First-principles data

NpOSe [P4/nmm, #129], point defect P$_{\mathrm{Se}}$, substituted fraction x = 1/8; PBEsol (remark: doubtful); near-Fermi-level density of states (DOS, window half-width ≈ 0.4 eV) 1.708 states/eV per atom; spin polarization ratio near the Fermi energy 95.22 %
Nb$_8$V [I4/mmm, #139]; LDA; near-Fermi-level density of states (DOS, window half-width ≈ 0.4 eV) 1.448 states/eV per atom
MgPd2Ga [P4/mmm], neutral Ga-on-Pd antisite, 32-atom cell; HSE06; near-Fermi-level density of states (DOS, window half-width ≈ 0.4 eV) 0.301 states/eV per atom
WCr$_2$ [Fd-3m, #227], point defect Ti$_{\mathrm{Cr}}$, substituted fraction x = 1/16; BLYP; near-Fermi-level density of states (DOS, window half-width ≈ 0.4 eV) 1.265 states/eV per atom
Mg$_2$NbRh$_4$In [P4/mmm, #123], neutral point defect V$_{\mathrm{Rh}}$, 32-site supercell; r2SCAN+SOC; near-Fermi-level density of states (DOS, window half-width ≈ 0.4 eV) 0.364 states/eV per atom
LaCu4P3 [P4/mmm], neutral O interstitial, 32-atom cell; HSE06; near-Fermi-level density of states (DOS, window half-width ≈ 0.4 eV) 0.271 states/eV per atom
Sc$_2$Ir$_5$B$_2$Si [P4/mbm, #127], neutral point defect V$_{\mathrm{Sc}}$, 40-site supercell; r2SCAN; near-Fermi-level density of states (DOS, window half-width ≈ 0.4 eV) 0.275 states/eV per atom
Mg$_2$Fe$_3$P [R-3m, #166], neutral point defect V$_{\mathrm{Fe}}$, 24-site supercell; HSEsol (remark: not the ground state; doubtful: the cells may be in different spin or electronic states, so their differences needn't come from the stated change); near-Fermi-level density of states (DOS, window half-width ≈ 0.4 eV) 0.345 states/eV per atom; spin polarization ratio near the Fermi energy -21.25 %; cell spin magnetic moment 27.73 μB